rhombohedral La2MgSi2S2 (10-17) in R-3m by DFT-PBEsol -> work function 3.14 eV
LaZnPO in P4/nmm by r2SCAN+rVV10 -> volume 17.9 Å³ per atom
cubic Cs4CdGa12Sb6P4 in I-43m by DFT-r2SCAN -> net magnetic moment 0.00 μB per atom
cubic ReRu3Si4 in Im-3m by DFT-r2SCAN -> bulk modulus 287 GPa
rhombohedral In2Se3 in R3m, temperature: 300 by r2SCAN+rVV10 -> lattice thermal conductivity along c at 300 K by the Boltzmann equation in r2SCAN 0.95 W/(m K) [expt.: In2Se3 (α): thermal conductivity = 1.05 W/(m K) (300 K)]
monoclinic Lu2Ti2O7 in C2/m by DFT-HSE06 -> calculated band gap 5.61 eV
orthorhombic BeI2 in Ibam, carriers: electrons, per-atom: 0.1 by DFT-r2SCAN -> superconducting temperature with 0.1 electrons per atom in r2SCAN 2.6 K, superconducting temperature by anisotropic theory with 0.1 electrons per atom in r2SCAN 3.8 K, electron-phonon coupling λ with 0.1 electrons per atom in r2SCAN 0.58, logarithmic mean energy of the phonons that couple with 0.1 electrons per atom in r2SCAN 13.8 meV
tetragonal MgZnGe2As4 in I-4, wavelength: 630, thickness: 500, diameter: 5, bias: 0, gap: HSE06, bands: semilocal by AMSET (on r2SCAN's bands) -> mobility of electrons in the photodiode 5069.2 cm²/(V s), mobility of holes in the photodiode 427.0 cm²/(V s)
hexagonal YCu3Be2 in P6/mmm, spin-orbit: if heavy by DFT-r2SCAN -> resistivity at 300 K of a square wire 8 nm wide in r2SCAN, with any correction for spin-orbit coupling 20.4 μΩ cm
cubic AcVO3 in Pm-3m by DFT-r2SCAN -> volume 12.4 Å³ per atom
hexagonal PaTcSn in P-62m by DFT-r2SCAN -> largest atomic moment 0.57 μB, magnetisation 0.05 T, size of the spin polarisation at Fermi level 11 %, lead of parallel spins over the best other order 6.2 meV per magnetic atom
monoclinic Sr2Hf3O8 in C2/m by DFT-r2SCAN -> bulk modulus 119 GPa
cubic CaC2 in Pa-3 by DFT-r2SCAN -> formation energy -0.08 eV per atom [expt.: CaC2 (C11, I4/mmm): formation enthalpy = -59.8 kJ/mol (298 K)]
trigonal Mg12SeS22 in P-3 by DFT-HSE06 -> calculated band gap 3.39 eV
NF3 in F23 by r2SCAN+rVV10 -> calculated band gap 7.23 eV
pyrite-type PdF2 by DFT-HSE06 -> calculated band gap 3.02 eV